## ThMnSi2 [Cmcm]
DFT-r2SCAN results
calculated density: 7.72 g/cm³
E_hull (compound itself excluded from the hull): 5 meV/atom
atomisation energy per atom: 5.25 eV atom⁻¹
N(E_F): 0.60 per eV per atom